First-principles data

At the r2SCAN+U level, monoclinic SrCaCuO3 (C2/m) shows a maximum spin moment within an atomic sphere of 0.54 μB.
According to r2SCAN+rVV10, trigonal Li2PuI6 (P-31m) has a maximum spin moment within an atomic sphere of 4.33 μB.